Computed values

- carbon (space group Fd-3m, no. 227), substitutional Ni (Ni_C), total magnetic moment 3 μB for q = -1 and 2 μB for q = -2: DD-r2SCAN (remark: such values missed their lab check) emission width at 0 K (hole capture at charge -2) 0.24 eV
- aqueous cleavage of the Si-N bond of Si(OH)2-NH in the ring Si(OH)2NH(SiH2NH)3 (a cluster model of silicon nitride) by HF with H3O⁺, 3 additional explicit water molecules, 1 M preassociated etchant, associative pathway: B3LYP-D4/C-PCM (remark: this method missed its lab check; ωB97M-V's Si-N barriers are far below those from measured etch rates) Gibbs energy rise at 25 °C (between the two points that set ωB97M-V's barrier) 28.5 kJ/mol
- heavily doped GaAs (F-43m) with 3.12% substitution of Ga by Si ([Si] = 6.9×10²⁰ cm⁻³), periodic dopants in charge state q = 0, undoped lattice parameters from r2SCAN, w/o SOC: HSE06 on r2SCAN geometries (remark: this method missed its lab check; the sampled k-points may miss some valleys) rise of the absorption edge (undoped host with as many electrons in jellium) 0.771 eV, optical effective mass (undoped host with as many electrons in jellium) 0.194 m_e, unscreened plasma energy (undoped host with as many electrons in jellium) 2.21 eV
- SiHI* → SiI* + H* on the Si-terminated tetragonal MoSi₂(112) surface: rev-vdW-DF2 (remark: not checked against measurements; the surface itself rearranges) reaction energy (each species adsorbed separately) -0.18 eV
- gaseous trichlorosilane (SiHCl3), Cl atom (bonded to Si; one of 3 alike), free gas-phase molecule: RPBE ΔSCF on r2SCAN+rVV10 geometries core-level Cl 2p3/2 binding energy (from the vacuum level, calibrated to one measured line) 206.51 eV, core-level Cl 2p3/2 binding-energy shift (relative to Cl bonded to H in gaseous HCl) -0.88 eV
- gaseous Si3H8, name: trisilane: ωB97M-V//ωB97X-D3(BJ) (remark: not checked against measurements; the ion is at best metastable) adiabatic electron affinity -0.14 eV, anion vertical detachment energy 0.85 eV
- TiAl (space group P4/mmm), interstitial C, most stable site, C next to 2 Al and 4 Ti: DFT (r2SCAN) (remark: run without spin, though r2SCAN would give the crystal moments) Bader charge of C -2.64 e, Bader volume of C 15.0 Å³
- Zn/Hf co-substituted wurtzite Al₀.₇₅Sc₀.₂₅N with cation-site fractions of 8.33% Zn and 8.33% Hf, fully relaxed, single Al₂₈Sc₁₂Hf₄Zn₄N₄₈ SQS, single domain: DFT (PBEsol) (remark: not checked against measurements) piezoelectric constant e33 2.77 C/m², piezoelectric constant e31 -0.74 C/m², piezoelectric constant e15 -0.27 C/m², piezoelectric constant e31,f of a clamped film -2.74 C/m²
- elemental silver (space group Fm-3m, no. 225), suspended (111)-oriented film, 0.24 nm in thickness,, number of atomic layers N = 1: DFT (r2SCAN) (remark: this method missed its lab check on elements' work functions) work function 4.63 eV
- gas-phase dissociative ionization e⁻ + Ir(NMe2)2 → Ir(NMe2) + NMe2⁺ + 2 e⁻: ωB97M-V//ωB97X-D3(BJ) (remark: not checked against measurements; a ground state's spin is unsure; the ion is taken intact, though it has a lower isomer) thermochemical threshold energy at 0 K 12.11 eV
- GeH₄ on an amorphous Al₂O₃ film surface with [OH] = 7.2 nm⁻², not dissociated, surface concentration 0.90E14 cm-2: r2SCAN+rVV10 (remark: not checked against measurements; one small patch, and a learned potential made the glass; the surface is metastable, as it has a lower form) adsorption energy (negative if bound) -0.40 eV
- scission of chemisorbed Ru(CO)₃ into adsorbed Ru(CO)₂ and adsorbed CO on CsCl-type RuSi(110) with Ru/Si termination: optB88-vdW//rev-vdW-DF2 (remark: this method puts whole depositions too far uphill) reaction energy (each species adsorbed separately) -0.19 eV
- La₄C₂Br₅ (space group Immm, no. 71), r2SCAN-relaxed structure, a < b < c: DFT (PBEsol) (remark: without dispersion, so weakly bound layers or chains may lie too far apart) product ρλ of resistivity and mean free path (constant mean free path, along a) 27.7 ×10⁻¹⁶ Ω m², product ρλ of resistivity and mean free path (constant mean free path, along b) 241 ×10⁻¹⁶ Ω m², product ρλ of resistivity and mean free path (constant mean free path, along c) 2110 ×10⁻¹⁶ Ω m², product ρλ of resistivity and mean free path (constant mean free path, from the conductivity's mean over directions) 73.7 ×10⁻¹⁶ Ω m²
- AlN(10-10), outermost Al atoms each bonded to one NH₂, outermost N atoms each bonded to one H, reaction N-H* + AlMe2(OiPr) → N-AlMe(OiPr)* + CH4 (first ligand exchange), 0.93 nm² simulation cell: r2SCAN+rVV10 (remark: other bonds change too) zero-point correction to the activation barrier (from the adsorbed state) -0.07 eV, zero-point correction to the transition-state energy (relative to the separated reactants) -0.04 eV, zero-point correction to the reaction energy (from the separated reactants to the separated products) 0.02 eV
- gaseous YBr2(NH2), name: amidodibromoyttrium: ωB97X-D3(BJ) Y-Br distance (center to ligand) 2.605 Å, Y-N distance 2.101 Å, Br-Y-Br angle 128 degrees, Br-Y-N angle 116 degrees
- a free-standing (011) film of 8 cation layers cut from polar orthorhombic (Pca21) HfO2, polar axis c, 1×2 cell, with 1 × (OH⁻ added on the positive face and H⁺ added on the negative face) per 74 Å² cell: r2SCAN+rVV10 (remark: not checked against measurements) mean bond length of OH bound to 1 cation (at the polarization's positive face) 1.94 Å, mean Bader charge of OH bound to 1 cation (at the polarization's positive face) -0.64 e
- first intermediate in the aqueous cleavage of the Si-O bond of Si(OSiH3)(OH)F-OSiH3 (a cluster model of SiO2) by HF with H3O⁺, 3 further explicit waters, etchant at 1 mol/L, its parts already together, associative path; at this point: adduct: B3LYP-D4/C-PCM Si-O distance (bond to the leaving group) 1.687 Å
- MoTe2 (space group P21/m), r2SCAN structure, axes b < a < c: r2SCAN + Boltzmann transport with a constant mean free path (remark: this method missed its lab check; without dispersion, so weakly bound layers or chains may lie too far apart; so anisotropic that a polycrystal's value can lie far from the mean) apparent carrier density from the size of the mean Hall coefficient at 295 K 0.112 ×10²² cm⁻³, Hall mobility at 295 K per nm of mean free path 3.91 cm²/(V s)
- NH₃ adsorbed on the α-cristobalite SiO₂ (101) surface (4.9 single silanols nm⁻²), not dissociated, surface concentration 0.61E14 cm-2: r2SCAN+rVV10 (remark: this method missed its lab check) adsorption energy (negative if bound) -0.72 eV
- gaseous PH2(OEt), name: ethoxyphosphine: ωB97M-V without VV10//ωB97X-D3(BJ) dipole moment 1.83 D
- Si₃N₄(0001) (β phase, starting termination 6.0 F/nm² and 6.0 NH/nm², then N → 3 F at 2.7 sites/nm²), removal of one surface atom as SiF4(g), in-plane supercell area: 1.50 nm2: RPBE//r2SCAN+rVV10 (remark: not checked against measurements; a rebuilt layer, which a real surface needn't reach; an upper bound; this coverage is unstable against its neighbours, or a lower structure was missed) removal energy (at the easiest site found, with any ligands taken from the surface) 1.78 eV
- hydrolysis of the Si–Cl bond of Si(OH)₃-Cl in water, 3 additional explicit water molecules, pure water, associative mechanism: ωB97M-V/SMD//B3LYP-D4 (remark: this method missed its lab check) gas-phase electronic part of the Gibbs energy barrier at 25 °C -0.1 kJ/mol, continuum solvation part of the Gibbs energy barrier at 25 °C -17.3 kJ/mol, zero-point part of the Gibbs energy barrier at 25 °C 11.3 kJ/mol, thermal enthalpy part of the Gibbs energy barrier at 25 °C -1.9 kJ/mol, entropic (-TΔS) part of the Gibbs energy barrier at 25 °C 47.2 kJ/mol
- clean rutile TiO₂(110) surface after O → 2 Cl exchange at 5.2 O sites per nm², in-plane supercell area: 1.15 nm2: r2SCAN+rVV10 (remark: a rebuilt layer, which a real surface needn't reach; from a provisional projection; sensitive to the slab's thickness) mean ICOHP of the intact back bonds to O before the modification (lifted surface Ti bonded to 4 Cl of the added atoms) -4.78 eV, mean ICOHP of the intact back bonds to O after the modification (lifted surface Ti bonded to 4 Cl of the added atoms) -4.79 eV
- indium gallium zinc oxide (space group P2/m, no. 10), interstitial O next to a Sn-for-Ga substitution (Oᵢ–Sn_Ga), host with row-type Ga–Zn order, defect in charge state q = -1: DFT (r2SCAN) (remark: such values missed their lab check) initial-state O 1s binding-energy shift from the perfect crystal (mean over 2 atoms 3.1 Å from the defect's centre) -0.54 eV, initial-state O 1s binding-energy shift from the perfect crystal (one atom 3.3 Å from the defect's centre) -1.05 eV, initial-state O 1s binding-energy shift from the perfect crystal (one atom 4.4 Å from the defect's centre) -0.84 eV, initial-state O 1s binding-energy shift from the perfect crystal (one atom 5.5 Å from the defect's centre) -0.87 eV